{"compound": "YLuAu6", "space_group": "Pmm2", "method": "PBEsol", "computed energy gap [eV]": 0.00}
{"compound": "Y2SnN", "space_group": "P63/mmc", "system": "(10-10) slab, 15.1 Å film", "method": "r2SCAN+SOC", "workfunction [eV]": 3.35}
{"compound": "SrAuZnSi2", "space_group": "I-4m2", "system": "(100) slab, 4.3 Å film", "method": "PBEsol", "workfunction [eV]": 3.60}
{"compound": "Zr2PtSi2", "space_group": "P4/mbm", "system": "(100) surface, 6.3 Å film", "method": "LDA", "remark": "doubtful: it includes the strain energy of another functional's geometry", "surface energy [J/m^2]": 2.23}
{"compound": "NiGe", "space_group": "P4/nmm", "system": "(001) slab, 9.6 Å film", "method": "PBEsol", "computed energy gap [eV]": 0.00}
{"compound": "YScRuAg", "space_group": "P4mm", "system": "neutral Y self-interstitial, 32-atom cell", "method": "PBEsol", "near-Fermi-level density of states (DOS, window half-width ≈ 0.4 eV) [states/eV per atom]": 0.587}
{"compound": "Sc3Ir2CoSn3", "space_group": "P-62m", "system": "Nb dopant on a Sc site, 1 in 9", "method": "vdW-DF-C09", "remark": "doubtful: it includes the strain energy of another functional's geometry", "ΔE_sub [eV]": 1.17}
{"compound": "AuCuAl2Te4", "space_group": "C2", "method": "PBEsol", "computed energy gap [eV]": 0.76}
{"compound": "MgSnGe2O6", "space_group": "R3", "system": "Bi dopant on a Ge site (site 2 of 2), 1 in 8", "method": "r²SCAN", "remark": "doubtful: the moment doesn't fit the electron count, so bands are partly filled on this k-mesh", "net spin magnetisation per cell [Bohr magnetons]": 0.567, "largest on-site spin moment [Bohr magnetons]": 0.036}
{"compound": "V2Se", "space_group": "P4/nmm", "system": "2D sheet, 1 layer", "method": "r2SCAN+D3(BJ)", "near-Fermi-level density of states (DOS, window half-width ≈ 0.2 eV) [states/eV per atom]": 0.794}
{"compound": "In2GaP2As", "space_group": "I-4m2", "system": "(100) slab, 8.2 Å film", "method": "r²SCAN", "VBM depth below vacuum [eV]": 5.23}
{"compound": "BaSn2F5I", "space_group": "Pmma", "system": "neutral vacant F site (site 2 of 3), 36-atom cell, from the pure elements", "method": "r2SCAN+rVV10", "formation energy E_f [eV]": 5.46}